amorphous SiO2 with a surface OH concentration of 4.1 × 10¹⁴ cm⁻², etch step (*O)2Si(OH)2 + HF(g) + H2O(g) → (*O)2SiF(OH) + H2O(g) + H2O(g) (HF replacing OH, with H2O as the proton's relay), at a site where one Si atom starts bonded to O at 1.60, O at 1.63, O at 1.64, O at 1.64 Å, 1.45 nm² cell; r2SCAN+rVV10 (remark: one patch of a glass that a learned potential made; one site of one small amorphous model; the surface is metastable, as it has a lower form); ΔZPE of activation from the adsorbed state 0.01 eV; ZPE(TS) − ZPE(separated reactants) 0.18 eV; zero-point correction to the co-adsorption energy of both molecules before reaction 0.17 eV; zero-point contribution to the reaction energy with reactants and products both at infinite separation 0.00 eV
SiO/Mo(110) adsorption system; RPBE//rev-vdW-DF2 (remark: the same calculation in rev-vdW-DF2 missed its lab check on binding energies); ΔG_ads (harmonic approximation, 200 °C, 10 Pa) -1.48 eV; ΔG_ads (harmonic approximation, 300 °C, 10 Pa) -1.24 eV; ΔG_ads (harmonic approximation, 400 °C, 10 Pa) -0.99 eV
the reaction Cu(hfac)* → Cu(CF3C(O)CC(CF3)O)* + H* on Cu(111), hfac: hexafluoroacetylacetonate; RPBE//rev-vdW-DF2 (remark: this method puts whole depositions too far uphill); reaction energy for separately adsorbed reactants and products 1.60 eV
gas-phase dissociative ionization e⁻ + α-terpinene → C7H9⁺ (SMILES CC1=CC=[C]CC1) + iPr + 2 e⁻, parent molecule: 1-isopropyl-4-methyl-1,3-cyclohexadiene; B2GP-PLYP-D3(BJ)//ωB97X-D3(BJ) (remark: this method's mean absolute error is over its lab check's limit; a ground state's spin is unsure); thermodynamic threshold (T = 0 K) 11.61 eV
Ir(CH2CHCH2)3/Si3H8 thermal ALD process for IrSi on Si-terminated IrSi(011) (b < a < c), doses: 10 Pa for 2 s then 100 Pa for 10 s, with 5 s purges; a mean-field microkinetic model on optB88-vdW//rev-vdW-DF2 (worse than guessing on published processes) (remark: this model missed its lab check; growth from the precursor alone may be false; the model has no sink for the precursor's carbon, so any that stays limits growth; no growth of IrSi, with solid SiC favoured; that may be false, as this functional puts deposition too far uphill); net growth per cycle (GPC) of Ir at 100 °C 0.00 atoms/nm²; net growth per cycle (GPC) of Si at 100 °C 0.00 atoms/nm²
osbornite (TiN), silicon dopant on a titanium site; DFT (PBEsol) (remark: not checked against measurements); diagonal component of the isotropic elastic dipole tensor, P_11 = P_22 = P_33 (positive for lattice expansion) -4.5 eV
one Bi atom on free-standing monolayer 1T-TiS2 with one S vacancy in the upper face; rev-vdW-DF2 on r2SCAN+rVV10 geometries (remark: not checked against measurements); permeation barrier through the sheet from the upper side, relative to the adsorption site where the atom lands 3.08 eV; E_b(bottom→top) through the sheet, referenced to the landing site 2.18 eV
H-covered Si(001)-2×1, reaction Ge2H6(g) + H* → GeH3* + GeH4(g) (exchange with a surface group; the molecule's Ge atom gives one of its own H atoms to the leaving group, and takes the surface's) at a surface Ge atom next to Si, 2.36 nm² cell; transition-state theory on RPBE//r2SCAN+rVV10 (remark: not checked against measurements); log10 r (r in s⁻¹ per free site), from the gas phase at 1 Torr and 400 °C -8.9; log10 r (r in s⁻¹ per free site), from the gas phase at 1 Torr and 600 °C -6.1; log10 r (r in s⁻¹ per free site), from the gas phase at 1 Torr and 800 °C -4.2; log10 r (r in s⁻¹ per free site), from the gas phase at 1 Torr and 1000 °C -2.9
amorphous SiCN:H with a hydrogen content of 39 at.% (simulation cell Si36N22C28H54), reaction Si-N + HCl → Si-Cl + H-N of one molecule with one Si-N bond, at one 1.77 Å bond picked as typical, with the attacked Si bonded to 3 N and 1 C, and the leaving N to 3 Si at angles of 118° and 122° to the bond, with the molecule beside it, before it reacts; r2SCAN+rVV10 (remark: the glass is a bond-switching model; the molecule is no longer intact at the start); Bader effective charge of the Si being attacked 2.99 e; net atomic charge of the leaving N from Bader analysis -2.06 e; net Bader charge on the reacting molecule's Cl -0.78 e; partial charge (Bader) on the transferred H 0.48 e
organosilicate glass (SiCOH) with one methyl group to three Si (modelled as Si30C10O55H30), one H2 molecule, at one cell's lowest site, centred 2.77 Å from the nearest atom of the undisturbed glass, closest contact H to H 2.82 Å; r2SCAN on r2SCAN+rVV10 geometries (remark: not checked against measurements; the glass is a bond-switching model); insertion energy (from the gas phase, negative when bound) -0.04 eV
2H-MoS2 [P63/mmc], C on S's site next to interstitial H, 2H polytype, at the measured lattice, charge -1, C3v symmetry, local vibrational mode: the highest of 5, mainly a stretch of C-H; RPBE; harmonic vibrational frequency 3070 cm-1
SiH2I(ads) on (Ni,Si)-terminated NiSi(111) (Si precoverage = 2.6 atoms/nm²), 1.16 nm² cell; RPBE//rev-vdW-DF2 (remark: the same calculation in rev-vdW-DF2 missed its lab check on clean surfaces); formation energy taking SiH4(g), HI(g) and H2(g) as reference states -0.88 eV; shift in adsorption energy vs. the clean surface (positive if weaker) 0.28 eV